Cs2ZnPdF6 (Fm-3m, #225) by r2SCAN -> splitting between the top valence band and the next same-spin band 0.47 eV
NiCO3 (Pna21) by r2SCAN+U -> splitting between the top valence band and the next same-spin band 0.02 eV
Sr2CoSbO6 (C2/m, #12) by r2SCAN+U -> splitting between the top valence band and the next same-spin band 0.02 eV
Ca2RhSnO6 (P21/c, #14) by r2SCAN -> splitting between the top valence band and the next same-spin band 0.00 eV
KRu(PO4)2 (P-1, #2) by r2SCAN -> splitting between the top valence band and the next same-spin band 0.00 eV
AcCoPaO5 (C2/c, #15) by r2SCAN+U -> splitting between the top valence band and the next same-spin band 0.00 eV
Na2HgNiF7 (Imma, #74) by r2SCAN+U -> splitting between the top valence band and the next same-spin band 0.00 eV
Na3Tl3NiBr8 (R-3m, #166) by r2SCAN+U+rVV10 -> splitting between the top valence band and the next same-spin band 0.28 eV
Mn2HfGe4O12 (P4/nbm, #125) by r2SCAN+U -> splitting between the top valence band and the next same-spin band 0.00 eV
CsBeMnS3 (Cmcm, #63) by r2SCAN -> splitting between the top valence band and the next same-spin band 0.00 eV
CuC6O6S2F4·6H2O (P-1, #2) by r2SCAN+rVV10 -> splitting between the top valence band and the next same-spin band 0.52 eV, separation of the valence-band edges of the two spin channels 0.55 eV
Sr2TcO3N (Cmcm) by r2SCAN -> splitting between the top valence band and the next same-spin band 0.00 eV